Computed values

Q: What does DFT (PBEsol) give for ZnSnF4 in C2/c?
A: The ionisation energy of a hydrogen-like donor is 27.0 meV, the effective donor Bohr radius aD is 11.5 angstrom and the static permittivity εs in the screened Coulomb potential of a point charge is 23.6.